Computed values

According to EV93, Li1 Lu1 Ni1 Pb1 [F-43m] has a birefringence n_∥ − n_⊥ relative to the optic axis of 0.000.